Relaxed structures from a DFT study of O on Te's site beside O on Te's site in the same plane in free-standing monolayer 2H-MoTe2

They can include metastable forms and reference structures, such as a clean host or a free molecule. Learned potentials proposed many of the starting structures, and made any amorphous part.

A slab (Mo36O2Te70, charge -1, net moment 1 μB), relaxed in r2SCAN+rVV10:
108
Lattice="21.2375 0 0 -10.6187 18.3922 0 0 0 20" pbc="T T F"
Te -0.023 2.117 7.927
Te -1.786 5.139 7.938
Te 3.502 2.074 8.345
Te 17.745 2.074 8.296
Te 1.759 5.151 8.301
Te 0.009 8.183 8.336
Te 14.18 2.054 8.417
Te 5.292 5.131 8.43
Te 15.948 5.137 8.364
Te -3.546 8.153 8.377
Te 3.546 8.181 8.425
Te 14.147 8.178 8.437
Te -5.305 11.227 8.441
Te 1.772 11.246 8.443
Te -1.769 11.256 8.405
Te -7.081 14.284 8.433
Te 0.002 14.317 8.45
Te 7.073 14.291 8.447
Te 10.612 14.269 8.44
Te -8.938 17.366 8.441
Te -5.337 17.374 8.413
Te 5.336 17.382 8.415
Te 8.898 17.353 8.413
Te 7.056 2.056 8.455
Te 10.619 2.057 8.465
Te 8.841 5.117 8.482
Te 12.394 5.116 8.464
Te 7.075 8.177 8.488
Te 10.612 8.174 8.486
Te 5.305 11.237 8.475
Te 8.84 11.234 8.5
Te 12.391 11.231 8.486
Te -3.55 14.313 8.461
Te 3.55 14.313 8.472
Te -1.778 17.384 8.454
Te 1.777 17.383 8.458
Mo -1.599 3.228 9.877
Mo -0.059 0.413 10.041
Mo 1.533 3.043 9.989
Mo -3.329 5.996 10.041
Mo -0.196 6.019 9.989
Mo 17.752 0.078 10.143
Mo 16.023 3.101 10.138
Mo -1.758 9.167 10.148
Mo 3.495 0.05 10.156
Mo 7.04 -0.001 10.231
Mo 10.617 0.013 10.25
Mo 14.201 0.021 10.221
Mo 5.23 3.092 10.199
Mo 12.426 3.067 10.24
Mo 3.476 6.124 10.192
Mo 14.214 6.139 10.217
Mo 1.751 9.157 10.196
Mo 15.941 9.156 10.211
Mo -3.531 12.236 10.228
Mo -0.011 12.253 10.227
Mo -5.347 15.344 10.232
Mo -1.769 15.336 10.243
Mo 1.77 15.337 10.249
Mo 8.854 15.276 10.231
Mo 12.379 15.259 10.228
Mo 5.34 15.358 10.243
Mo 8.834 3.069 10.258
Mo 7.044 6.123 10.263
Mo 10.626 6.131 10.272
Mo 5.281 9.186 10.264
Mo 8.845 9.186 10.287
Mo 12.401 9.178 10.268
Mo -7.048 12.254 10.254
Mo 3.532 12.254 10.257
Mo 7.055 12.272 10.275
Mo 10.623 12.26 10.275
O -0.082 2.277 10.939
O -1.716 5.044 10.923
Te 17.992 2.221 11.84
Te 3.309 2.111 11.898
Te 1.523 5.015 11.86
Te 16.116 5.109 11.93
Te -3.459 8.02 11.914
Te -0.057 8.002 11.9
Te -9.002 17.499 11.866
Te 8.949 17.509 11.892
Te 6.997 2.056 12.008
Te 10.636 2.057 12.037
Te 14.279 2.084 11.984
Te 5.212 5.099 12.018
Te 12.453 5.108 12.03
Te 3.475 8.13 12.02
Te 14.205 8.15 12.036
Te -5.275 11.191 12.027
Te -1.766 11.173 11.997
Te 1.74 11.193 12.014
Te -7.086 14.314 12.048
Te -3.558 14.304 12.01
Te -0.004 14.297 12.031
Te 3.555 14.326 12.031
Te -5.402 17.415 11.999
Te -1.795 17.386 12.029
Te 1.804 17.399 12.024
Te 5.407 17.453 11.991
Te 8.831 5.104 12.054
Te 7.049 8.162 12.064
Te 10.63 8.167 12.073
Te 5.285 11.233 12.063
Te 8.841 11.248 12.065
Te 12.412 11.236 12.052
Te 7.087 14.34 12.058
Te 10.615 14.324 12.057

A slab (Mo36O2Te70, charge -2, net moment 2 μB), relaxed in r2SCAN+rVV10:
108
Lattice="21.2375 0 0 -10.6187 18.3922 0 0 0 20" pbc="T T F"
Te 0.014 2.09 7.921
Te -1.732 5.114 7.921
Te 3.527 2.063 8.343
Te 17.755 2.087 8.298
Te 1.8 5.137 8.292
Te 0.001 8.17 8.344
Te 14.183 2.071 8.427
Te 5.307 5.125 8.432
Te 15.935 5.179 8.414
Te -3.597 8.135 8.437
Te 3.543 8.18 8.432
Te -1.784 11.243 8.415
Te -5.324 11.256 8.435
Te -7.083 14.301 8.435
Te 10.607 14.274 8.45
Te -8.921 17.356 8.437
Te -5.323 17.373 8.415
Te 5.336 17.394 8.426
Te 8.904 17.356 8.415
Te 7.067 2.052 8.457
Te 10.622 2.059 8.48
Te 8.834 5.115 8.487
Te 12.367 5.12 8.459
Te 7.07 8.18 8.499
Te 10.602 8.178 8.509
Te 14.117 8.195 8.45
Te 1.762 11.242 8.457
Te 5.298 11.24 8.488
Te 8.834 11.239 8.509
Te 12.385 11.248 8.51
Te -3.551 14.31 8.476
Te -0.001 14.313 8.46
Te 3.546 14.316 8.481
Te 7.069 14.296 8.459
Te -1.772 17.382 8.46
Te 1.779 17.387 8.465
Mo -1.547 3.205 9.867
Mo -0.031 0.399 10.038
Mo 1.565 3.031 9.985
Mo -3.22 5.92 10.038
Mo -0.141 5.987 9.985
Mo 17.764 0.087 10.144
Mo 16.029 3.095 10.144
Mo 3.508 0.043 10.156
Mo 7.048 0 10.236
Mo 14.196 0.032 10.227
Mo 5.245 3.086 10.202
Mo 12.423 3.084 10.25
Mo 3.496 6.117 10.194
Mo 14.116 6.168 10.237
Mo 1.746 9.147 10.203
Mo -1.758 9.163 10.157
Mo 15.861 9.238 10.236
Mo -3.546 12.231 10.24
Mo -0.025 12.251 10.236
Mo 8.853 15.285 10.238
Mo 12.38 15.264 10.236
Mo -5.349 15.353 10.239
Mo 10.619 0.008 10.257
Mo 8.828 3.069 10.265
Mo 7.043 6.12 10.272
Mo 10.607 6.115 10.285
Mo 5.273 9.186 10.272
Mo 8.83 9.196 10.299
Mo 12.383 9.195 10.287
Mo -7.043 12.293 10.267
Mo 3.523 12.258 10.266
Mo 7.05 12.276 10.286
Mo 10.606 12.273 10.288
Mo -1.767 15.34 10.251
Mo 1.768 15.339 10.258
Mo 5.334 15.364 10.25
O -0.042 2.259 10.943
O -1.614 4.982 10.943
Te 18.012 2.235 11.832
Te 3.328 2.102 11.899
Te 1.564 5.001 11.864
Te 16.104 5.145 11.894
Te -3.508 8.005 11.873
Te -0.065 7.978 11.899
Te -8.989 17.5 11.872
Te 8.959 17.519 11.893
Te 7.003 2.051 12.017
Te 10.636 2.057 12.039
Te 14.284 2.1 11.989
Te 5.221 5.091 12.024
Te 3.471 8.122 12.024
Te -1.778 11.159 12.006
Te 1.729 11.186 12.018
Te -3.559 14.305 12.013
Te -0.007 14.294 12.038
Te 3.551 14.33 12.039
Te -5.393 17.42 12.005
Te -1.792 17.386 12.038
Te 1.807 17.403 12.032
Te 5.412 17.467 11.99
Te 8.82 5.099 12.068
Te 12.418 5.106 12.062
Te 7.041 8.163 12.071
Te 10.614 8.168 12.079
Te 14.171 8.167 12.065
Te -5.294 11.232 12.065
Te 5.277 11.235 12.069
Te 8.832 11.254 12.079
Te 12.405 11.259 12.058
Te -7.089 14.339 12.065
Te 7.083 14.348 12.063
Te 10.61 14.335 12.065

A slab (Mo36O2Te70, charge -2, net moment 2 μB), relaxed in r2SCAN+rVV10:
108
Lattice="21.2375 0 0 -10.6187 18.3922 0 0 0 20" pbc="T T F"
Te 0.008 2.086 7.921
Te -1.738 5.109 7.92
Te 3.521 2.058 8.345
Te 17.747 2.082 8.297
Te 1.794 5.132 8.292
Te -0.006 8.165 8.344
Te 14.175 2.067 8.426
Te 5.3 5.121 8.432
Te 15.927 5.175 8.414
Te -3.604 8.131 8.436
Te 3.536 8.176 8.432
Te 14.108 8.192 8.449
Te -5.332 11.25 8.436
Te -1.792 11.238 8.416
Te -7.089 14.296 8.437
Te -8.927 17.352 8.438
Te -5.33 17.368 8.416
Te 5.328 17.389 8.426
Te 8.898 17.352 8.416
Te 7.06 2.047 8.458
Te 10.615 2.055 8.481
Te 8.827 5.112 8.488
Te 12.36 5.117 8.459
Te 7.062 8.176 8.5
Te 10.593 8.174 8.509
Te 1.754 11.237 8.457
Te 5.291 11.236 8.488
Te 8.826 11.235 8.51
Te 12.378 11.245 8.511
Te -3.558 14.304 8.478
Te -0.008 14.309 8.46
Te 3.538 14.312 8.481
Te 7.062 14.293 8.459
Te 10.6 14.271 8.451
Te -1.779 17.378 8.46
Te 1.772 17.382 8.465
Mo -1.554 3.2 9.866
Mo -0.037 0.395 10.038
Mo 1.559 3.027 9.986
Mo -3.225 5.916 10.037
Mo -0.147 5.981 9.985
Mo 17.757 0.082 10.144
Mo 16.02 3.091 10.143
Mo 3.501 0.039 10.158
Mo 14.188 0.028 10.227
Mo 5.238 3.081 10.203
Mo 12.417 3.081 10.25
Mo 3.49 6.113 10.195
Mo 14.108 6.168 10.237
Mo 1.739 9.142 10.203
Mo -1.765 9.158 10.156
Mo 15.852 9.23 10.235
Mo -3.553 12.225 10.24
Mo -0.033 12.247 10.237
Mo -5.356 15.349 10.241
Mo 8.845 15.281 10.239
Mo 12.373 15.259 10.237
Mo -3.577 18.387 10.237
Mo 10.612 0.004 10.258
Mo 8.821 3.066 10.266
Mo 7.036 6.116 10.272
Mo 10.6 6.111 10.286
Mo 5.265 9.183 10.272
Mo 8.822 9.192 10.3
Mo 12.375 9.191 10.288
Mo -7.05 12.288 10.269
Mo 3.516 12.254 10.266
Mo 7.043 12.272 10.286
Mo 10.598 12.27 10.289
Mo -1.774 15.335 10.252
Mo 1.76 15.335 10.258
Mo 5.327 15.36 10.25
O -0.049 2.255 10.944
O -1.621 4.977 10.943
Te 18.005 2.231 11.829
Te 3.321 2.097 11.9
Te 1.558 4.997 11.864
Te 16.097 5.141 11.891
Te -3.514 7.999 11.872
Te -0.072 7.973 11.899
Te -8.996 17.496 11.874
Te 8.952 17.516 11.893
Te 6.996 2.047 12.018
Te 10.63 2.054 12.039
Te 14.277 2.096 11.99
Te 5.214 5.087 12.025
Te 3.463 8.119 12.024
Te -1.786 11.153 12.006
Te 1.722 11.182 12.018
Te -3.566 14.3 12.013
Te -0.014 14.29 12.039
Te 3.544 14.326 12.039
Te -5.399 17.415 12.007
Te -1.799 17.381 12.039
Te 1.8 17.399 12.032
Te 5.404 17.464 11.99
Te 8.812 5.096 12.069
Te 12.412 5.103 12.062
Te 7.033 8.159 12.072
Te 10.606 8.164 12.08
Te 14.164 8.163 12.066
Te -5.301 11.224 12.065
Te 5.269 11.231 12.069
Te 8.824 11.251 12.08
Te 12.397 11.255 12.059
Te -7.095 14.334 12.066
Te 7.075 14.344 12.064
Te 10.603 14.332 12.067

A slab (Mo36O2Te70, charge -2), relaxed in r2SCAN+rVV10:
108
Lattice="21.2375 0 0 -10.6187 18.3922 0 0 0 20" pbc="T T F"
Te -0.017 2.063 7.929
Te -1.775 5.107 7.931
Te 17.73 2.074 8.291
Te 1.774 5.126 8.31
Te 3.527 2.086 8.351
Te 7.08 2.062 8.449
Te 14.174 2.065 8.424
Te 5.308 5.135 8.437
Te 15.935 5.145 8.384
Te -3.555 8.134 8.4
Te 0.019 8.162 8.353
Te 3.55 8.178 8.437
Te 14.14 8.191 8.446
Te -5.313 11.244 8.448
Te -1.77 11.244 8.42
Te -7.087 14.317 8.446
Te 10.614 14.298 8.444
Te -8.902 17.395 8.398
Te -5.316 17.387 8.418
Te 5.326 17.39 8.424
Te 8.874 17.375 8.384
Te 10.625 2.06 8.475
Te 8.847 5.123 8.492
Te 12.385 5.122 8.464
Te 7.08 8.186 8.5
Te 10.614 8.185 8.5
Te 1.775 11.248 8.451
Te 5.309 11.248 8.493
Te 8.845 11.247 8.499
Te 12.389 11.251 8.487
Te -3.542 14.315 8.46
Te 0.004 14.316 8.46
Te 3.546 14.319 8.476
Te 7.077 14.311 8.462
Te -1.768 17.385 8.46
Te 1.78 17.388 8.467
Mo -1.593 3.181 9.864
Mo -0.044 0.318 10.04
Mo 1.53 2.997 9.985
Mo -3.302 5.953 10.043
Mo -0.193 5.977 9.986
Mo 3.493 0.055 10.149
Mo 17.756 0.087 10.143
Mo 16.022 3.089 10.143
Mo 7.058 0.016 10.231
Mo 14.201 0.036 10.226
Mo 5.271 3.093 10.202
Mo 12.424 3.083 10.247
Mo 3.492 6.117 10.196
Mo 14.176 6.152 10.222
Mo -1.757 9.146 10.151
Mo 1.764 9.165 10.204
Mo 15.926 9.181 10.218
Mo -3.537 12.247 10.231
Mo -0.007 12.252 10.233
Mo -1.769 15.339 10.247
Mo 8.864 15.346 10.222
Mo 12.364 15.349 10.216
Mo -5.332 15.354 10.23
Mo 5.332 15.365 10.247
Mo 10.62 0.013 10.255
Mo 8.84 3.068 10.262
Mo 7.052 6.128 10.27
Mo 10.632 6.134 10.279
Mo 5.282 9.19 10.271
Mo 8.85 9.208 10.292
Mo 12.398 9.205 10.273
Mo -7.064 12.282 10.254
Mo 3.527 12.269 10.264
Mo 7.078 12.288 10.279
Mo 10.621 12.284 10.272
Mo 1.772 15.339 10.256
O -0.073 2.178 10.913
O -1.703 4.998 10.913
Te 17.994 2.226 11.841
Te 3.335 2.121 11.886
Te 1.532 4.985 11.851
Te 16.102 5.117 11.916
Te -3.47 8.003 11.901
Te -0.047 7.976 11.889
Te -8.973 17.535 11.897
Te 8.935 17.535 11.912
Te 7.018 2.059 12.019
Te 10.64 2.059 12.039
Te 14.275 2.096 11.989
Te 5.226 5.099 12.02
Te 12.445 5.115 12.043
Te 3.48 8.124 12.022
Te 14.197 8.164 12.039
Te -5.287 11.214 12.027
Te -1.769 11.16 11.991
Te 1.742 11.196 12.021
Te -3.556 14.308 12.014
Te -0.005 14.297 12.032
Te 3.554 14.333 12.039
Te -7.101 14.355 12.026
Te 7.101 14.367 12.044
Te 10.619 14.362 12.038
Te -5.389 17.429 11.989
Te -1.79 17.388 12.031
Te 1.808 17.404 12.027
Te 5.403 17.463 11.988
Te 8.837 5.108 12.056
Te 7.056 8.172 12.064
Te 10.632 8.18 12.071
Te 5.293 11.246 12.057
Te 8.85 11.266 12.07
Te 12.407 11.263 12.053

A slab (Mo36O2Te70, charge -2, net moment 2 μB), relaxed in HSE06:
108
Lattice="21.0747 0 0 -10.5374 18.2512 0 0 0 20" pbc="T T F"
Te 0.024 2.074 7.928
Te -1.705 5.068 7.929
Te 3.509 2.038 8.337
Te 17.622 2.062 8.298
Te 1.794 5.093 8.289
Te 0.007 8.104 8.339
Te 7.019 2.028 8.446
Te 14.075 2.045 8.42
Te 5.278 5.083 8.411
Te 12.268 5.066 8.434
Te 15.817 5.125 8.414
Te 3.528 8.115 8.412
Te 1.753 11.149 8.448
Te -5.269 11.182 8.421
Te -1.764 11.152 8.414
Te -7.001 14.181 8.421
Te 0.005 14.196 8.449
Te 7.01 14.175 8.434
Te -8.844 17.22 8.449
Te -5.273 17.231 8.412
Te -1.753 17.241 8.448
Te 8.834 17.219 8.413
Te 5.296 17.251 8.42
Te 10.545 2.034 8.467
Te 8.777 5.072 8.472
Te -3.559 8.066 8.451
Te 7.029 8.115 8.477
Te 10.537 8.113 8.499
Te 14.032 8.122 8.469
Te 5.268 11.149 8.472
Te 8.782 11.153 8.499
Te 12.31 11.163 8.504
Te -3.511 14.196 8.477
Te 3.522 14.199 8.467
Te 10.538 14.174 8.467
Te 1.767 17.243 8.453
Mo -1.528 3.173 9.862
Mo -0.036 0.408 10.036
Mo 1.572 3.005 9.98
Mo -3.178 5.849 10.038
Mo -0.125 5.944 9.981
Mo 17.625 0.077 10.135
Mo 15.905 3.057 10.135
Mo 3.502 0.043 10.151
Mo 10.541 0 10.238
Mo 14.083 0.019 10.211
Mo 8.767 3.04 10.243
Mo 5.213 3.065 10.181
Mo 12.325 3.054 10.232
Mo 3.49 6.071 10.171
Mo 6.999 6.074 10.245
Mo 13.991 6.07 10.228
Mo -1.724 9.095 10.153
Mo 1.748 9.066 10.183
Mo 5.247 9.109 10.245
Mo -5.302 9.211 10.235
Mo -3.508 12.134 10.234
Mo -0.018 12.154 10.223
Mo 3.505 12.157 10.244
Mo -8.725 15.138 10.233
Mo -5.295 15.23 10.233
Mo -1.738 15.22 10.238
Mo 1.758 15.212 10.239
Mo 5.296 15.232 10.232
Mo 8.742 15.166 10.227
Mo -3.533 18.242 10.221
Mo 10.536 6.061 10.265
Mo 8.768 9.118 10.277
Mo 12.296 9.13 10.275
Mo -6.972 12.198 10.262
Mo 7.004 12.179 10.265
Mo 10.542 12.168 10.275
O -0.03 2.25 10.944
O -1.578 4.934 10.945
Te 17.87 2.205 11.813
Te 1.579 4.967 11.841
Te 3.323 2.084 11.883
Te 15.975 5.088 11.881
Te -3.471 7.941 11.856
Te -0.045 7.919 11.885
Te -8.908 17.359 11.854
Te 8.883 17.375 11.88
Te 6.957 2.034 11.988
Te 10.556 2.033 12.013
Te 14.169 2.07 11.967
Te 5.196 5.053 11.995
Te 8.757 5.057 12.036
Te 3.462 8.057 11.995
Te 6.997 8.095 12.042
Te 14.075 8.092 12.03
Te -1.751 11.074 11.993
Te 1.728 11.092 11.99
Te 5.246 11.14 12.037
Te 12.323 11.171 12.044
Te -3.513 14.196 11.996
Te 0.004 14.18 12.019
Te 3.526 14.21 12.013
Te 10.534 14.227 12.03
Te -1.769 17.249 12.018
Te -5.335 17.281 11.991
Te 1.793 17.259 12.008
Te 5.366 17.32 11.967
Te 12.309 5.049 12.055
Te 10.54 8.1 12.052
Te -5.239 11.162 12.072
Te 8.773 11.162 12.051
Te -7.003 14.218 12.071
Te 7.016 14.221 12.054

A slab (Mo36O2Te70, charge -2), relaxed in HSE06:
108
Lattice="21.0747 0 0 -10.5374 18.2512 0 0 0 20" pbc="T T F"
Te 0.025 2.077 7.931
Te -1.702 5.067 7.931
Te 3.51 2.041 8.343
Te 17.623 2.062 8.298
Te 1.795 5.093 8.297
Te 0.01 8.104 8.343
Te 14.074 2.044 8.425
Te 5.278 5.084 8.423
Te 12.265 5.065 8.438
Te 15.816 5.123 8.414
Te 3.529 8.113 8.423
Te -5.266 11.184 8.418
Te -1.761 11.153 8.415
Te -6.997 14.183 8.418
Te 7.006 14.173 8.438
Te -5.272 17.234 8.415
Te 8.833 17.219 8.415
Te 5.295 17.25 8.425
Te 7.019 2.03 8.455
Te 10.543 2.035 8.474
Te 8.775 5.072 8.481
Te -3.558 8.065 8.451
Te 7.028 8.114 8.486
Te 10.536 8.113 8.504
Te 14.032 8.121 8.469
Te 1.755 11.147 8.455
Te 5.268 11.147 8.481
Te 8.781 11.152 8.505
Te 12.311 11.164 8.502
Te -3.507 14.199 8.477
Te 0.008 14.197 8.454
Te 3.521 14.197 8.474
Te 10.537 14.175 8.468
Te -8.844 17.222 8.452
Te -1.751 17.244 8.454
Te 1.767 17.243 8.459
Mo -1.53 3.173 9.864
Mo -0.038 0.41 10.038
Mo 1.572 3.004 9.986
Mo -3.178 5.846 10.038
Mo -0.126 5.944 9.986
Mo 17.625 0.079 10.137
Mo 15.907 3.057 10.137
Mo 3.502 0.044 10.154
Mo 10.542 0.002 10.246
Mo 14.084 0.019 10.216
Mo 5.211 3.065 10.191
Mo 12.325 3.054 10.238
Mo 3.488 6.07 10.182
Mo 13.99 6.069 10.228
Mo -1.723 9.094 10.154
Mo 1.747 9.064 10.191
Mo -5.302 9.214 10.232
Mo -3.507 12.136 10.233
Mo -0.018 12.154 10.227
Mo -8.722 15.137 10.232
Mo -5.293 15.231 10.233
Mo -1.736 15.221 10.242
Mo 1.759 15.212 10.246
Mo 5.295 15.231 10.238
Mo 8.738 15.164 10.228
Mo -3.533 18.243 10.227
Mo 8.767 3.041 10.253
Mo 6.999 6.074 10.256
Mo 10.537 6.061 10.271
Mo 5.247 9.108 10.256
Mo 8.769 9.118 10.284
Mo 12.298 9.132 10.275
Mo -6.971 12.199 10.259
Mo 3.505 12.155 10.253
Mo 7.004 12.179 10.271
Mo 10.546 12.168 10.275
O -0.031 2.251 10.948
O -1.579 4.934 10.947
Te 17.871 2.206 11.816
Te 1.575 4.966 11.849
Te 3.321 2.082 11.891
Te 15.975 5.089 11.882
Te -3.474 7.942 11.853
Te -0.049 7.92 11.891
Te -8.909 17.356 11.853
Te 8.883 17.374 11.881
Te 6.956 2.033 11.997
Te 10.557 2.033 12.021
Te 14.172 2.071 11.97
Te 5.195 5.053 12.006
Te 8.759 5.058 12.046
Te 3.461 8.057 12.005
Te 14.078 8.094 12.027
Te -1.754 11.074 11.994
Te 1.726 11.091 11.997
Te 5.247 11.14 12.046
Te 12.327 11.173 12.044
Te -3.512 14.196 11.998
Te 0.003 14.179 12.024
Te 3.527 14.21 12.02
Te 10.535 14.228 12.028
Te -1.768 17.249 12.024
Te -5.337 17.28 11.994
Te 1.794 17.259 12.015
Te 5.367 17.321 11.971
Te 12.312 5.05 12.06
Te 6.999 8.097 12.052
Te 10.545 8.103 12.055
Te -5.238 11.164 12.069
Te 8.777 11.164 12.054
Te -7.001 14.217 12.069
Te 7.016 14.221 12.06

A slab (Mo36O2Te70), relaxed in HSE06:
108
Lattice="21.0747 0 0 -10.5374 18.2512 0 0 0 20" pbc="T T F"
Te -0.024 2.042 7.96
Te -1.764 5.055 7.96
Te 3.491 2.056 8.343
Te 17.591 2.053 8.294
Te 1.738 5.068 8.313
Te 0.006 8.093 8.343
Te 7.015 2.048 8.439
Te 14.062 2.043 8.403
Te 5.257 5.094 8.418
Te 12.303 5.087 8.45
Te 15.827 5.096 8.359
Te -3.515 8.073 8.384
Te 3.52 8.103 8.418
Te 14.038 8.122 8.418
Te 1.761 11.149 8.438
Te -5.272 11.15 8.431
Te -1.755 11.16 8.399
Te -7.037 14.207 8.431
Te -3.516 14.202 8.442
Te 0.006 14.203 8.441
Te 7.037 14.209 8.449
Te 10.533 14.193 8.416
Te -5.271 17.248 8.398
Te -8.824 17.268 8.384
Te -1.755 17.252 8.442
Te 1.763 17.25 8.446
Te 5.28 17.254 8.402
Te 8.807 17.256 8.359
Te 10.541 2.047 8.452
Te 8.778 5.086 8.463
Te 7.025 8.121 8.467
Te 10.532 8.12 8.465
Te 5.273 11.157 8.463
Te 8.778 11.158 8.466
Te 12.289 11.16 8.46
Te 3.523 14.203 8.453
Mo -1.595 3.144 9.886
Mo -0.046 0.278 10.04
Mo 1.526 2.961 9.995
Mo -3.303 5.919 10.04
Mo -0.192 5.938 9.995
Mo 3.481 0.043 10.143
Mo 17.621 0.065 10.129
Mo 15.885 3.074 10.129
Mo -1.743 9.09 10.143
Mo 6.999 0.01 10.212
Mo 10.54 0.018 10.231
Mo 14.088 0.03 10.204
Mo 5.207 3.072 10.183
Mo 8.773 3.056 10.237
Mo 12.331 3.053 10.221
Mo 3.451 6.057 10.179
Mo 6.998 6.086 10.241
Mo 10.546 6.094 10.248
Mo 14.106 6.104 10.198
Mo 1.743 9.071 10.183
Mo 5.25 9.116 10.241
Mo 12.304 9.123 10.241
Mo 15.807 9.09 10.192
Mo -3.506 12.148 10.21
Mo -7.019 12.179 10.227
Mo -0.011 12.154 10.212
Mo 3.512 12.166 10.237
Mo 7.03 12.184 10.248
Mo 10.532 12.192 10.241
Mo -5.29 15.239 10.209
Mo -1.755 15.219 10.224
Mo 1.764 15.217 10.231
Mo 12.255 15.241 10.192
Mo 5.29 15.251 10.221
Mo 8.821 15.26 10.198
Mo 8.781 9.134 10.258
O -0.077 2.148 10.916
O -1.699 4.957 10.915
Te 17.822 2.187 11.835
Te 3.319 2.088 11.886
Te 1.519 4.942 11.85
Te 15.979 5.068 11.917
Te -0.052 7.928 11.886
Te -3.442 7.955 11.891
Te -8.89 17.389 11.891
Te 8.859 17.401 11.916
Te 6.96 2.048 11.987
Te 10.556 2.048 12.012
Te 14.155 2.071 11.969
Te 5.187 5.063 11.995
Te 8.771 5.076 12.027
Te 12.356 5.081 12.003
Te 3.458 8.058 11.995
Te 7.005 8.109 12.034
Te 10.549 8.117 12.04
Te 14.088 8.1 12.012
Te -5.251 11.12 11.994
Te -1.756 11.089 11.978
Te 1.734 11.101 11.987
Te 5.26 11.155 12.028
Te 8.783 11.175 12.039
Te 12.303 11.168 12.019
Te -7.053 14.241 11.993
Te -3.528 14.196 11.989
Te -0.001 14.186 12.005
Te 3.532 14.216 12.01
Te 10.539 14.247 12.012
Te 7.059 14.258 12.002
Te -5.333 17.283 11.978
Te -1.773 17.254 12.005
Te 1.788 17.265 12
Te 5.351 17.32 11.97

A slab (Mo36O2Te70, charge -1, net moment 1 μB), relaxed in HSE06:
108
Lattice="21.0747 0 0 -10.5374 18.2512 0 0 0 20" pbc="T T F"
Te -0.016 2.108 7.941
Te -1.763 5.1 7.958
Te 3.484 2.053 8.347
Te 17.611 2.056 8.3
Te 1.755 5.109 8.308
Te 0.017 8.117 8.346
Te 14.077 2.033 8.42
Te 5.264 5.089 8.426
Te 15.836 5.097 8.37
Te -3.506 8.086 8.387
Te 3.53 8.114 8.423
Te 14.049 8.113 8.436
Te -5.248 11.13 8.443
Te -1.743 11.164 8.407
Te 1.768 11.153 8.444
Te -6.991 14.157 8.413
Te 7.009 14.169 8.431
Te -8.858 17.228 8.45
Te -5.282 17.233 8.414
Te 5.295 17.242 8.418
Te 8.826 17.219 8.414
Te 7.012 2.036 8.454
Te 10.547 2.039 8.464
Te 8.785 5.075 8.478
Te 12.311 5.077 8.464
Te 7.032 8.111 8.482
Te 10.54 8.111 8.487
Te 5.273 11.144 8.477
Te 8.782 11.148 8.495
Te 12.31 11.145 8.485
Te -3.505 14.196 8.461
Te 0.013 14.2 8.451
Te 3.526 14.197 8.471
Te 10.54 14.169 8.463
Te -1.752 17.245 8.452
Te 1.768 17.244 8.456
Mo -1.587 3.203 9.88
Mo -0.06 0.42 10.039
Mo 1.537 3.02 9.992
Mo -3.296 5.946 10.045
Mo -0.18 5.972 9.994
Mo 17.613 0.075 10.139
Mo 15.904 3.077 10.135
Mo 3.488 0.047 10.151
Mo 10.545 0.009 10.242
Mo 14.092 0.014 10.215
Mo 8.776 3.044 10.248
Mo 12.337 3.044 10.233
Mo 5.199 3.069 10.19
Mo 3.466 6.075 10.184
Mo 14.114 6.094 10.211
Mo -1.734 9.098 10.151
Mo 1.753 9.081 10.191
Mo 15.827 9.076 10.208
Mo -3.488 12.136 10.223
Mo -6.976 12.154 10.247
Mo -0.001 12.152 10.223
Mo -8.716 15.129 10.223
Mo -5.288 15.215 10.225
Mo -1.741 15.214 10.236
Mo 1.764 15.215 10.243
Mo 5.301 15.228 10.235
Mo 8.738 15.159 10.224
Mo -3.539 18.243 10.222
Mo 7.003 6.075 10.253
Mo 10.554 6.081 10.264
Mo 5.254 9.107 10.255
Mo 8.781 9.117 10.277
Mo 12.32 9.107 10.26
Mo 3.511 12.155 10.25
Mo 7.011 12.176 10.267
Mo 10.551 12.153 10.266
O -0.073 2.269 10.943
O -1.689 5 10.923
Te 17.849 2.196 11.831
Te -8.918 17.352 11.847
Te 3.302 2.09 11.887
Te 1.536 4.979 11.852
Te 15.995 5.067 11.922
Te -0.042 7.944 11.893
Te -3.424 7.958 11.908
Te 8.876 17.368 11.882
Te 6.953 2.036 11.99
Te 10.562 2.039 12.021
Te 14.172 2.063 11.97
Te 5.187 5.057 12.002
Te 8.774 5.062 12.038
Te 12.365 5.068 12.016
Te 3.463 8.062 12.007
Te 7.007 8.095 12.049
Te 14.102 8.086 12.026
Te -5.22 11.097 12.014
Te -1.74 11.088 11.991
Te 1.738 11.101 12.003
Te 5.255 11.14 12.044
Te 12.329 11.15 12.037
Te -3.513 14.189 11.997
Te 0.006 14.183 12.019
Te 3.531 14.21 12.018
Te 10.542 14.219 12.018
Te -1.77 17.248 12.016
Te -5.344 17.273 11.984
Te 1.794 17.26 12.012
Te 5.365 17.31 11.977
Te 10.557 8.104 12.054
Te 8.783 11.161 12.051
Te -6.994 14.186 12.054
Te 7.022 14.216 12.059
